Computed values

According to DD-RSH-CAM, interstitial B in Al8SbAs7 (space group F-43m) (an ordered alloy) (remark: a lower state may be missing; this method missed its lab check) has a transition level (+/-) above Ev of 1.36 eV and a transition level (+/-) below Ec of 0.42 eV.

According to HSE06 hybrid DFT, Ca on Ga's site next to a vacancy of Ga in wurtzite GaN (space group P63mc) (net spin 2 μB at charge +2 and 1 μB at charge +1) (remark: the same atoms are lower as another defect) has a double donor level (2+/+) above Ev of 0.41 eV and a double donor level (2+/+) below Ec of 2.80 eV.

According to r2SCAN+rVV10 with HSE06 band edges, a Pt interstitial defect (Ptᵢ) in As₂Se₃ (space group C2/m) (remark: a lower state may be missing; spin-orbit coupling matters here, and is left out; less sure for a partly filled d or f shell; this method missed its lab check) has a transition level (2+/0) above Ev of 0.39 eV, a transition level (2+/0) below Ec of 0.67 eV, a transition level (0/2-) above Ev of 0.58 eV and a transition level (0/2-) below Ec of 0.48 eV.

At the DD-RSH-CAM level, Ce at the Ge position in alpha-quartz GeO2 (remark: less sure for a partly filled d or f shell; the host's gap may be too wide; not checked against measurements) shows a donor level (+/0) above Ev of 2.80 eV, a donor level (+/0) below Ec of 5.58 eV, an acceptor level (0/-) above Ev of 6.53 eV and an acceptor level (0/-) below Ec of 1.85 eV.

According to HSE06 hybrid DFT, Sb incorporated on the Zn sublattice (SbZn) in ZnTe (total magnetization (μB): 1 for q = +2, 0 for q = +1) has a double donor level (2+/+) above Ev of 0.11 eV and a double donor level (2+/+) below Ec of 2.13 eV.

According to r2SCAN meta-GGA, Os incorporated on the Cd sublattice (OsCd) in CdTe (total magnetization (μB): 2 for q = 0, 3 for q = -1) (remark: the spin is unsure; this method missed its lab check) has an acceptor level (0/-) above Ev of 1.13 eV and an acceptor level (0/-) below Ec of 0.04 eV.

According to r2SCAN with HSE06 band edges, Ir incorporated on the Y sublattice (IrY) in YAG (Y₃Al₅O₁₂) (remark: spin-orbit coupling matters here, and is left out; less sure for a partly filled d or f shell; an unsure finite-size correction; the carriers may be the host's own; a charge may not be stable; the host's gap may be too narrow) has a triple donor level (3+/2+) above Ev of 0.40 eV and a triple donor level (3+/2+) below Ec of 5.85 eV.

According to r2SCAN meta-GGA, Si incorporated on the Hf sublattice (SiHf) in ordered Hf₀.₅Zr₀.₅O₂ (space group Pc) (total magnetization (μB): 1 for q = -1, 0 for q = -2) (remark: this method missed its lab check) has a double acceptor level (-/2-) above Ev of 4.28 eV and a double acceptor level (-/2-) below Ec of 0.19 eV.

According to r2SCAN+rVV10 + spin-orbit coupling, substitutional Si on the Ge site in a freestanding puckered GeSe monolayer (remark: such values missed their lab check) has a donor level (+/0) above Ev of -0.21 eV, a donor level (+/0) below Ec of 1.77 eV and an absolute (+1/0) transition level (vacuum level = 0) of -5.18 eV.

At the r2SCAN meta-GGA level, a Sn vacancy defect (VSn) in rutile SnO₂ (total magnetization (μB): 2 for q = -2, 1 for q = -3) (remark: one charge is never the lowest (negative U); this method missed its lab check) shows a triple acceptor level (2-/3-) above Ev of 1.34 eV and a triple acceptor level (2-/3-) below Ec of 0.44 eV.

At the HSE06 hybrid DFT level, antisite Si on the Hf sublattice adjacent to La incorporated on the Hf sublattice (SiHf–LaHf) in hafnon (HfSiO₄) (most favourable atomic arrangement for each defect charge) (remark: not checked against measurements) shows a double acceptor level (-/2-) above Ev of 5.42 eV, a pressure coefficient of the energy separation from the VBM up to the (-1/-2) level of 76 meV/GPa and a pressure coefficient of EC − ε(-1/-2) of -52 meV/GPa.

At the r2SCAN meta-GGA level, Ga_i in amorphous HfO₂ (ensemble mean over amorphous models, lowest-energy site in each) (remark: not checked against measurements; a learned potential made the glass; charge or spin leaves the guest in some cells) shows a donor level (+/0) above Ev of 3.50 eV.